{"formula": "Ta2W2S3Se5", "sg": "P3m1, No. 156", "case": "neutral selenium monovacancy (V_Se) (site 1 of 5), 48-atom cell, chemical potentials of the pure elements", "xc": "r2SCAN+SOC", "remark": "doubtful: it includes the strain energy of another functional's geometry", "E_f [eV]": 3.32}